Calculated properties

## rhenium (P63/mmc, No. 194), C_i defect, p(CH4) = p(H2) = 1 bar, assuming no compound formation
r2SCAN+rVV10 on rescaled r2SCAN geometries results
remark: the same calculation in r2SCAN missed its lab check on heats of solution; beyond the dilute limit, so only a formal value
log10 of the carbon solubility (atoms per host atom) at 800 °C: 0.6

## tungsten mononitride (Pm-3m, No. 221), C_i defect, p(CH4) = p(H2) = 1 bar, assuming no compound formation
r²SCAN results
remark: not checked against measurements
log10 of the carbon solubility (atoms per host atom) at 100 °C: -10.9
log10 of the carbon solubility (atoms per host atom) at 400 °C: -4.1